Computed values

Q: What does HSE06 give for the (01-12) surface of B6O (hexaboron monoxide) (No. 166) (terminated by B over 2 B, from the bulk band edges)?
A: The electron affinity is 3.39 eV.

Q: What does HSE06 give for a (010)-oriented Ag2GeS3 surface (No. 36) (terminated by Ag2S over Ge, from the bulk band edges)?
A: The electron affinity is 4.58 eV.

Q: What does HSE06 give for the (12-1) surface of BeAlSiO4(OH) (P21/c) (ending in Be (out of BeO3) over 2 O, BeH, 3 O (out of BeO3) and O, from the bulk band edges)?
A: The electron affinity is 1.18 eV.

Task: estimate the HSE06 result for the (100) surface of Cu2Te2O5Cl2 (P-4) (ending in half a plane of O over Cl, from the bulk band edges).
Answer: electron affinity 4.75 eV

Task: estimate the HSE06 result for the (10-17) surface of YI3 (yttrium triiodide) (No. 148) (terminated by I over I and Y, from the bulk band edges).
Answer: electron affinity 3.28 eV

Task: estimate the r²SCAN result for a (112)-oriented NaAgF4 surface (No. 140) (terminated by F over 2 F, from the bulk band edges).
Answer: electron affinity 7.32 eV

Q: What does HSE06 give for the (001) surface of FeGa2Se4 (P-42m) (ending in half a plane of Fe over 2 Se, from the bulk band edges)?
A: The electron affinity is 4.77 eV.

Task: estimate the HSE06 result for the (11-20) surface of Cd5SeS4 (R3m) (ending in Cd5SeS4 over Cd5SeS4, from the bulk band edges).
Answer: electron affinity 4.60 eV

Task: estimate the HSE06 result for the (10-14) surface of MnSiF6 (manganese fluosilicate) (No. 148) (terminated by F over F and MnSiF2, from the bulk band edges).
Answer: electron affinity 2.39 eV

Q: What does HSE06 give for the (11-22) surface of BaSi4O9 (P-6c2) (ending in O over 2 O, SiO, O, O and Si, from the bulk band edges)?
A: The electron affinity is 2.33 eV.

Q: What does HSE06 give for a (21-34)-oriented Bi6TeO12 surface (No. 148) (terminated by 2 O over 2 O and Bi6TeO4, from the bulk band edges)?
A: The electron affinity is 2.84 eV.

Task: estimate the HSE06 result for a (001)-oriented C18H32MnN2O8P2 surface (No. 2) (terminated by H (out of HPO) over N (out of H2N), C, H (out of C3H3), C, CH, C, C and 2 H, from the bulk band edges).
Answer: electron affinity 3.20 eV

Task: estimate the r²SCAN result for the (01-12) surface of Ca4RuO6 (R-3c) (ending in O over 2 Ca, from the bulk band edges).
Answer: electron affinity 3.21 eV

Q: What does r²SCAN give for a (110)-oriented Ba2Sc2O5 surface (No. 15) (terminated by half a layer of O over O and Ba, from the bulk band edges)?
A: The electron affinity is 1.15 eV.

Task: estimate the r2SCAN+rVV10 result for a (001)-oriented Cs4MnAs2S8 surface (No. 2) (terminated by Cs over MnS, from the bulk band edges).
Answer: electron affinity 2.06 eV

Q: What does HSE06 give for a (010)-oriented Ba2Ni2ClF7 surface (No. 11) (terminated by half a layer of F over Ba2Ni2ClF, from the bulk band edges)?
A: The electron affinity is 2.23 eV.